Simulation summary

According to HSE06, the (100) surface of UNi2P2 [I4/mmm] (7.4 Å film) has a net magnetic moment of 0.49 μB per atom.
At the LDA level, C<sub>Ga</sub> in hexagonal YGaO<sub>3</sub> [P6<sub>3</sub>cm] (1 out of 6) (remark: doubtful) shows a net spin moment of the cell of 0.011 μB and a largest spin moment on one atom of 0.002 μB.
According to r2SCAN, a neutral Cd vacancy (site 4 of 6) in Cd6STe5 [P3m1] (36-atom cell) has a mean outward shift of the defect site's first shell of neighbours of -0.250 Å and a largest shift of a host atom of 0.265 Å.
At the r2SCAN level, Ga<sub>Sn</sub> (site 2 of 3) in ordered Sn<sub>0.1875</sub>Si<sub>0.8125</sub> [Pm] (1 out of 6) shows a substitution energy of -0.37 eV.
At the PBEsol level, F substituting for N (next to 4 Hf and 2 Zr) in Hf3ZrN2 [C2/m] (1 in 12) shows a density of states within about 0.4 eV of the Fermi level of 0.659 states/eV per atom.
At the r2SCAN level, Ba<sub>2</sub>Bi [I4/mmm] shows a volume of 45.3 Å³ per atom.
At the WC level, Lu substituting for Pd (site 1 of 2) in TiAl3-type Pd3In [I4/mmm] (16.7% Lu) shows a density of states within about 0.4 eV of the Fermi level of 0.406 states/eV per atom.
According to HSE12+SOC, Hg<sub>5</sub>O<sub>4</sub>Br<sub>2</sub> [Ibam] has a theoretical widest gap near the Fermi level of 1.599 eV and a theoretical gap between filled and empty levels of 1.599 eV.
According to HSE06+D3, Mo2S3Te [Cm] has a lattice constant a of 13.19 Å, a lattice constant b of 3.223 Å, a lattice constant c of 5.547 Å, a density of 5.903 g/cm³, a mean distance to the nearest neighbour of 2.431 Å and a mean distance from Te to its 3 nearest neighbours of 2.686 Å.
According to r2SCAN, Hf<sub>Ag</sub> in chalcopyrite AgGaSe<sub>2</sub> (1 out of 8) has a lattice constant a of 6.044 Å, a lattice constant c of 11.21 Å, a mean distance from the doped site to its 4 nearest neighbours of 2.532 Å and a change in volume per atom of 2.862 %.
According to r2SCAN, Se<sub>N</sub> (next to 1 Ga and 3 In) in ordered In<sub>0.5</sub>Ga<sub>0.5</sub>N [R3m] (1 out of 14) has a lattice constant a of 3.418 Å, a lattice constant c of 16.95 Å, a mean distance from the doped site to its 4 nearest neighbours of 2.476 Å and a change in volume per atom of 5.744 %.
According to r2SCAN, La<sub>Zr</sub> in Rb<sub>2</sub>Ag<sub>2</sub>ZrS<sub>2</sub>Se<sub>2</sub> [C2] (1 out of 4) has a substitution energy of 1.65 eV.